First-principles data

Formula; Space group; Functional; ΔH_mix relative to YRh2B2C (I4/mmm) and YCo2B2C (I4/mmm) [meV per atom]
B2CCoRhY; I-4m2; SevenNet-0 (machine-learned potential); 24.35
B4C2Co3RhY2; C222; RPA@r2SCAN; -3.845